BaSe3 (Cmcm, #63); rev-vdW-DF2; B_0 21 GPa